With vdW-DF3-opt2, we obtain for the (110) surface of Ba2V2O7 (space group C2/m) (6.2 Å film) an ionization potential of 5.66 eV.
With HSE06, we obtain for CsScS2(11-20) surface (space group R3m, No. 160) (thickness t = 13.4 Å) an ionization potential of 4.26 eV.
With r2SCAN+SOC, we obtain for La3NPSb(0 1 0) surface (space group P2_1/m, No. 11) (thickness t = 12.9 Å) an ionization potential of 3.02 eV.
With SCAN+rVV10, we obtain for ordered AlP0.25As0.75(11-20) surface (space group P3m1, No. 156) (thickness t = 7.9 Å) an ionization potential of 5.86 eV.
Calculations on a 2D slab of Ta2WMoO11 (space group R3m, No. 160) (1-layer) with LDA (remark: doubtful) yield an ionization potential of 9.17 eV.
Calculations on the (100) surface of MgPb6S7 (space group C2/m) (12.9 Å film) with PBEsol yield an ionization potential of 4.48 eV.
Calculations on a 2D slab of ordered HfS0.2Se1.6Te0.2 (space group Cm, No. 8) (2-layer slab) with rVV10 yield an ionization potential of 5.55 eV.
With WC, we obtain for the (010) surface of Ca3Cu2O5 (space group Immm) (3.8 Å film) an ionization potential of 3.95 eV.
With TASK, we obtain for the (1 0 0) face of imiterite (Ag2HgS2) (thickness t = 11.6 Å) an ionization potential of 5.62 eV.
With sX-LDA, we obtain for a sheet of InPbClI2 an ionization potential of 5.96 eV.
With LDA, we obtain for ordered Ga0.5Al0.5P0.75As0.25(11-20) surface (space group P3m1, No. 156) (thickness t = 9.7 Å) an ionization potential of 5.70 eV.
With PBEsol, we obtain for CsLaTe2(11-20) surface (space group R-3m, No. 166) (thickness t = 9.4 Å) an ionization potential of 4.29 eV.
Calculations on BaZnOS(1 0 0) surface (space group Pca2_1, No. 29) (thickness t = 12.5 Å) with HSEsol yield an ionization potential of 4.94 eV.
With PBEsol, we obtain for a (11-20) surface slab of AgInSe2 (ca. 9 Å thick, in the ordered crystal's own setting, outermost Se sites occupied by S) an ionization potential of 5.53 eV.
With PBEsol+D3(BJ), we obtain for InAs(0 0 1) surface (space group P4_2/mnm, No. 136) (thickness t = 10.8 Å) an ionization potential of 4.76 eV. As measured, InAs (F-43m) has an ionisation energy of 5.31 eV (photothreshold).
With HSE03, we obtain for the (100) surface of CdHgZn3Se5 (space group Imm2) (4.1 Å film) an ionization potential of 5.86 eV.